Simulation summary

With r2SCAN, we obtain for CdS (F-43m) (in tension along [111], other stresses relaxed) a length of the most stretched Cd–S bond at 12.5% tensile strain of 2.697 Å, a length of the most stretched Cd–S bond at 15% tensile strain of 2.774 Å, a length of the most stretched Cd–S bond at 16.7% tensile strain of 2.843 Å, a length of the most stretched Cd–S bond at 17.5% tensile strain of 2.889 Å, a length of the most stretched Cd–S bond at 18.1% tensile strain of 2.922 Å and a length of the most stretched Cd–S bond at 18.8% tensile strain of 2.966 Å.